Computed values

[r²SCAN with HSE06 band edges] wurtzite GaN, Pt(Ga) (remark: spin-orbit coupling matters here, and is left out; less sure for a partly filled d or f shell; the host's gap may be too narrow): (2+/+) defect level above the top of the valence band = 0.66 eV, (2+/+) defect level below the bottom of the conduction band = 2.55 eV, (+/0) defect level above the top of the valence band = 1.15 eV, donor ionization energy (+/0) = 2.06 eV, acceptor ionization energy (0/-) = 2.46 eV, (0/-) defect level below the bottom of the conduction band = 0.75 eV
[r2SCAN] amorphous In-Ga-Zn oxide (In:Ga:Zn = 2:2:1), O atom (bonded to 1 In, 1 Ga and 1 Zn; to 2 In, 1 Ga and 1 Zn without the defect; 2.92 Å from the defect) at interstitial H (charge -1; as a hydroxyl; nearest metals Zn at 2.3 Å, Ga at 2.4 Å, Ga at 2.4 Å, In at 2.8 Å and In at 2.9 Å) (remark: not checked against measurements; a learned potential made the glass; it may ionize in a larger cell; metals trap two of the electrons, and in HSE06 such forms are almost never as stable as charge +1; without the cell's charged background, about 0.2 eV higher per unit of positive charge; with the core hole its sign may differ): initial-state O 1s core-level binding energy shift relative to the O average in the defect-free film = -0.57 eV, O 1s binding energy shift in the initial-state approximation, relative to the same atom without the defect = -0.82 eV
[ωB97M-V//ωB97X-D3(BJ)] the gas-phase dissociation ZnMe(SiH3)⁻ → ZnMe⁻ + SiH3 (remark: not checked against measurements; the ion is at best metastable): dissociation energy at 0 K = 2.13 eV
[PBE0-D3(BJ)] gas-phase reaction SiMe3(NHSiMe3) + NH3 → SiMe2(NH2)(NHSiMe3) + CH4 (remark: not checked against measurements; the barrier from the reactants' complex may be much higher): one-step activation enthalpy at 298 K relative to the separated reactants = 193.3 kJ mol⁻¹, entropy of the transition state relative to the separated reactants at 298 K and 1 bar, single step = -156 J/(mol K)
[r²SCAN+rVV10] a-SiO_x with x = 1.5 (simulation cell: Si44O66), reaction Si-Si + NH3 → Si-NH2 + H-Si of one molecule with one Si-Si bond, mean of representative bonds, n = 3 (remark: this method missed its lab check on reaction energies; the glass is a bond-switching model; many such bonds gave no path): E(product) − E(empty glass) − E(free molecule) = 0.42 eV
[r²SCAN with HSE06 band edges] BN in F-43m, P(N): zero-phonon energy for electron capture at a centre of charge +1 = 5.07 eV, lattice relaxation energy for electron capture by the +1 charge state = 0.44 eV, average phonon energy for electron capture in charge state +1 = 139 meV, Huang–Rhys factor (lower bound) for electron capture in the +1 charge state = 3.1, classical nonradiative multiphonon (NMP) barrier for electron capture in charge state +1 = 12.35 eV, full width at half maximum of the emission band at room temperature for electron capture at charge +1 = 0.58 eV
[LAK on r²SCAN geometries] amorphous oxide with a metal composition of In:Ga:Zn = 2:1:1, O atom (bonded to 3 In and 1 Zn; 3.16 Å from the defect) at an O vacancy holding one H (charge +1; as H on metal; the missing O was bonded to 1 In and 2 Ga; nearest metals Ga at 1.8 Å, In at 2.0 Å, Ga at 2.7 Å, Zn at 3.2 Å and In at 3.3 Å) (remark: such values missed their lab check; a learned potential made the glass): nuclear quadrupole coupling constant C_Q of ¹⁷O = 2.44 MHz
[r2SCAN] BaPdSi in P213, r2SCAN structure: ρ₀λ product (constant mean free path approximation) = 46.2 ×10⁻¹⁶ Ω m²